Computed values

Calculations on gaseous TiCl2(NH2) (name: amidodichlorotitanium) with G0W0@ωB97X-D3(BJ)//ωB97X-D3(BJ) (remark: not checked against measurements) yield a binding energy of occupied level 1, counted from the highest, with levels of like energy grouped of 8.7 eV, a binding energy of occupied level 2, counted from the highest, with levels of like energy grouped of 10.8 eV, a binding energy of occupied level 3, counted from the highest, with levels of like energy grouped of 11.9 eV, a binding energy of occupied level 4, counted from the highest, with levels of like energy grouped of 12.1 eV, a binding energy of occupied level 5, counted from the highest, with levels of like energy grouped of 12.6 eV and a binding energy of occupied level 6, counted from the highest, with levels of like energy grouped of 13.1 eV.

Calculations on gaseous MoCl4(NEtMe) (name: tetrachloro(ethylmethylamido)molybdenum) with G0W0@ωB97X-D3(BJ)//ωB97X-D3(BJ) (remark: not checked against measurements) yield a binding energy of occupied level 1, counted from the highest, with levels of like energy grouped of 8.7 eV, a binding energy of occupied level 2, counted from the highest, with levels of like energy grouped of 10.1 eV, a binding energy of occupied level 3, counted from the highest, with levels of like energy grouped of 10.1 eV, a binding energy of occupied level 4, counted from the highest, with levels of like energy grouped of 10.4 eV, a binding energy of occupied level 5, counted from the highest, with levels of like energy grouped of 10.7 eV and a binding energy of occupied level 6, counted from the highest, with levels of like energy grouped of 10.8 eV.